Simulation summary

Formula  Space group  System  Functional  Remark  Result
corundum (alumina)  -  oxygen monovacancy (V_O), 1e20 neutral defects per cm³ at 300 K, in the relaxation time approximation  r2SCAN + T-matrix and Boltzmann transport  this method missed its lab check; a lower structure may have been missed; this charge state may not be the stable one  phonon frequency at 50% cumulative lattice thermal conductivity 4.6 THz; phonon mean free path at 50% cumulative thermal conductivity 55 nm
zinc blende silicon carbide  -  Hf_C defect, neutral, off-site Hf, vacancy–interstitial-like, defect concentration 1×10²⁰ cm⁻³, 300 K, RTA  PBEsol (partly with r2SCAN force constants) + T-matrix and Boltzmann transport  the same calculation in r2SCAN missed its lab check; may not be converged in the phonon mesh; from a small supercell, whose images affect the defect strongly  phonon frequency at 50% cumulative lattice thermal conductivity 3.9 THz; phonon mean free path at 50% cumulative thermal conductivity 180 nm
cubic boron arsenide  -  Zn_i defect, defect charge +2, conc. 1E20 cm-3, temp. 300 K, relaxation-time approx., w/o free-carrier scattering  PBEsol (partly with r2SCAN force constants) + T-matrix and Boltzmann transport  the same calculation in r2SCAN missed its lab check on dopants that give free carriers  phonon frequency at 50% cumulative lattice thermal conductivity 2.0 THz; phonon mean free path at 50% cumulative thermal conductivity 660 nm
BN  F-43m  interstitial As, charge +3, no free-carrier scattering, 1e20 defects/cm³, 300 K, relaxation-time approximation  r2SCAN + T-matrix and Boltzmann transport  this method missed its lab check on dopants that give free carriers; the defect's scattering is probably a little low  phonon frequency at 50% cumulative lattice thermal conductivity 4.7 THz; phonon mean free path at 50% cumulative thermal conductivity 350 nm
cassiterite (tin dioxide)  -  oxygen monovacancy (V_O), 1e20 neutral defects per cm³ at 300 K, in the relaxation time approximation  PBEsol (partly with r2SCAN force constants) + T-matrix and Boltzmann transport  the same calculation in r2SCAN missed its lab check; a lower structure may have been missed; this charge state may not be the stable one  phonon frequency at 50% cumulative lattice thermal conductivity 3.4 THz; phonon mean free path at 50% cumulative thermal conductivity 25 nm
rock salt magnesium oxide  -  Cu_i defect, defect charge +1, conc. 1E20 cm-3, temp. 300 K, relaxation-time approx., w/o free-carrier scattering  HSE06 (partly with r2SCAN force constants) + T-matrix and Boltzmann transport  the same calculation in r2SCAN missed its lab check on dopants that give free carriers; the defect's scattering is probably a little low; may not be converged in the phonon mesh; rough, as an atom is too loosely held to be harmonic  phonon frequency at 50% cumulative lattice thermal conductivity 6.3 THz; phonon mean free path at 50% cumulative thermal conductivity 24 nm
bixbyite In2O3  Ia-3  Cl on O's site, charge +1, no free-carrier scattering, 1e20 defects/cm³, 300 K, relaxation-time approximation  r2SCAN + T-matrix and Boltzmann transport  this method missed its lab check on dopants that give free carriers; the defect's scattering is probably a little low  phonon frequency at 50% cumulative lattice thermal conductivity 1.4 THz; phonon mean free path at 50% cumulative thermal conductivity 120 nm
zinc-blende AlP  F-43m  300 K, relaxation-time approximation  HSE06 (partly with r2SCAN force constants) + Boltzmann transport (3- and 4-phonon and isotope scattering)  -  phonon frequency at 10% cumulative lattice thermal conductivity 0.91 THz; phonon frequency at 50% cumulative lattice thermal conductivity 3.3 THz; phonon frequency at 90% cumulative lattice thermal conductivity 6.0 THz
wurtzite GaN  P63mc  Cl on N's site, charge +2, no free-carrier scattering, 1e20 defects/cm³, 300 K, relaxation-time approximation  r2SCAN + T-matrix and Boltzmann transport  this method missed its lab check on dopants that give free carriers; the defect's scattering is probably a little low  phonon frequency at 50% cumulative lattice thermal conductivity 2.0 THz; phonon mean free path at 50% cumulative thermal conductivity 1000 nm
cubic boron phosphide  -  C_i defect, q = +1, 1 unpaired spin, defect density 1e20 cm⁻³, RTA at 300 K without phonon-carrier scattering  HSE06 (partly with r2SCAN force constants) + T-matrix and Boltzmann transport  the same calculation in r2SCAN missed its lab check on dopants that give free carriers; leaves out scattering by the defect's spin or reorientation; from a small supercell, whose images affect the defect strongly  phonon frequency at 50% cumulative lattice thermal conductivity 3.2 THz; phonon mean free path at 50% cumulative thermal conductivity 840 nm
w-aluminum nitride  -  Mo_Al defect, charge state +1, 2 unpaired electrons, free-carrier scattering neglected, defect concentration 1 × 10²⁰ cm⁻³, T = 300 K, RTA  HSE06 (partly with r2SCAN force constants) + T-matrix and Boltzmann transport  the same calculation in r2SCAN missed its lab check on dopants that give free carriers; the defect's scattering is probably a little low; leaves out scattering by the defect's spin or reorientation  phonon frequency at 50% cumulative lattice thermal conductivity 5.9 THz; phonon mean free path at 50% cumulative thermal conductivity 80 nm
zinc-blende GaP  F-43m  Mo on Ga's site, charge +1, 2 unpaired electrons, no free-carrier scattering, 1e20 defects/cm³, 300 K, relaxation-time approximation  PBEsol (partly with r2SCAN force constants) + T-matrix and Boltzmann transport  the same calculation in r2SCAN missed its lab check on dopants that give free carriers; the defect's scattering is probably a little low; leaves out scattering by the defect's spin or reorientation; from a small supercell, whose images affect the defect strongly  phonon frequency at 50% cumulative lattice thermal conductivity 1.7 THz; phonon mean free path at 50% cumulative thermal conductivity 560 nm
C  Fd-3m  Sc on C's site, charge +1, no free-carrier scattering, 1e20 defects/cm³, 300 K, relaxation-time approximation  r2SCAN + T-matrix and Boltzmann transport  this method missed its lab check on dopants that give free carriers; rough, as its electronic state depends on the k-points  phonon frequency at 50% cumulative lattice thermal conductivity 5.9 THz; phonon mean free path at 50% cumulative thermal conductivity 530 nm
beta-silicon nitride  P63/m  vanadium incorporated on the Si sublattice, charge state -1, 2 unpaired electrons, free-carrier scattering neglected, defect concentration 1 × 10²⁰ cm⁻³, T = 300 K, RTA  PBEsol (partly with r2SCAN force constants) + T-matrix and Boltzmann transport  the same calculation in r2SCAN missed its lab check on dopants that give free carriers; the defect's scattering is probably a little low; leaves out scattering by the defect's spin or reorientation; this method makes the pure crystal's conductivity far too high  phonon frequency at 50% cumulative lattice thermal conductivity 3.0 THz; phonon mean free path at 50% cumulative thermal conductivity 210 nm
wurtzite indium nitride  P63mc  indium monovacancy (V_In), defect charge -3, conc. 1E20 cm-3, temp. 300 K, relaxation-time approx., w/o free-carrier scattering  HSE06 (partly with r2SCAN force constants) + T-matrix and Boltzmann transport  the same calculation in r2SCAN missed its lab check on dopants that give free carriers; the defect's scattering is probably a little low; a lower structure may have been missed; this charge state may not be the stable one  phonon frequency at 50% cumulative lattice thermal conductivity 1.3 THz; phonon mean free path at 50% cumulative thermal conductivity 460 nm
monoclinic gallium oxide  -  Ni_Ga defect, octahedral Ga site, charge -1, 2 unpaired electrons, no free-carrier scattering, 1e20 defects/cm³, 300 K, relaxation-time approximation  PBEsol (partly with r2SCAN force constants) + T-matrix and Boltzmann transport  the same calculation in r2SCAN missed its lab check on dopants that give free carriers; the defect's scattering is probably a little low; leaves out scattering by the defect's spin or reorientation  phonon frequency at 50% cumulative lattice thermal conductivity 2.2 THz; phonon mean free path at 50% cumulative thermal conductivity 75 nm
diamond-cubic Ge  Fd-3m  O on Ge's site, charge -2, O relaxed off the site, like an interstitial beside a vacancy, no free-carrier scattering, 1e20 defects/cm³, 300 K, relaxation-time approximation  PBEsol (partly with r2SCAN force constants) + T-matrix and Boltzmann transport  the same calculation in r2SCAN missed its lab check on dopants that give free carriers; rough, as its electronic state depends on the k-points; the host's gap nearly or wholly closes in this functional; rough, as it relaxed to another structure than r2SCAN's; that move may be an artifact of one k-point; rough, as its distortion may be an artifact of one k-point  phonon frequency at 50% cumulative lattice thermal conductivity 0.80 THz; phonon mean free path at 50% cumulative thermal conductivity 290 nm
wurtzite ZnO  P63mc  vacancy on Zn's site, charge -2, no free-carrier scattering, 1e20 defects/cm³, 300 K, relaxation-time approximation  HSE06 (partly with r2SCAN force constants) + T-matrix and Boltzmann transport  the same calculation in r2SCAN missed its lab check on dopants that give free carriers; the defect's scattering is probably a little low; a lower structure may have been missed; this charge state may not be the stable one; rough, as an atom is too loosely held to be harmonic  phonon frequency at 50% cumulative lattice thermal conductivity 1.8 THz; phonon mean free path at 50% cumulative thermal conductivity 98 nm
zinc blende GeSi  F-43m  Zn_Ge defect, ordered cell, defect charge -2, defect density 1e20 cm⁻³, relaxation time approximation at 300 K, scattering by free carriers not included  PBEsol (partly with r2SCAN force constants) + T-matrix and Boltzmann transport  the same calculation in r2SCAN missed its lab check on dopants that give free carriers; the real, disordered material conducts heat much less well  phonon frequency at 50% cumulative lattice thermal conductivity 1.6 THz; phonon mean free path at 50% cumulative thermal conductivity 910 nm
wurtzite beryllium oxide  -  H_O defect, 1E20 defects/cm3 of charge -1, H shifted off its lattice site (interstitial-like, adjacent vacancy), no phonon scattering by carriers, single-mode RTA, 300 K  PBEsol (partly with r2SCAN force constants) + T-matrix and Boltzmann transport  the same calculation in r2SCAN missed its lab check on dopants that give free carriers; the defect's scattering is probably a little low  phonon frequency at 50% cumulative lattice thermal conductivity 6.8 THz; phonon mean free path at 50% cumulative thermal conductivity 63 nm
diamond cubic silicon  Fd-3m  H_i defect, defect charge +1, conc. 1E20 cm-3, temp. 300 K, relaxation-time approx., w/o free-carrier scattering  PBEsol (partly with r2SCAN force constants) + T-matrix and Boltzmann transport  the same calculation in r2SCAN missed its lab check on dopants that give free carriers; rough, as an atom is too loosely held to be harmonic; rough, as it relaxed to another structure than r2SCAN's; that move may be an artifact of one k-point; rough, as its distortion may be an artifact of one k-point  phonon frequency at 50% cumulative lattice thermal conductivity 1.7 THz; phonon mean free path at 50% cumulative thermal conductivity 1400 nm
monoclinic zirconia  P21/c  Sn_Zr defect, 1e20 neutral defects per cm³ at 300 K, in the relaxation time approximation  PBEsol (partly with r2SCAN force constants) + T-matrix and Boltzmann transport  the same calculation in r2SCAN missed its lab check; the host's anharmonic force constants fit less well than usual  phonon frequency at 50% cumulative lattice thermal conductivity 2.8 THz; phonon mean free path at 50% cumulative thermal conductivity 25 nm